r2SCAN gives LiTaO3 in R3c (LiNbO3-type crystal, [1-100] shear loading on (0001), cell otherwise free to relax) a length of the most stretched Ta–O bond at 14% shear strain of 2.401 Å, a length of the most stretched Ta–O bond at 15.8% shear strain of 2.463 Å and a length of the most stretched Ta–O bond at 17.5% shear strain of 2.532 Å.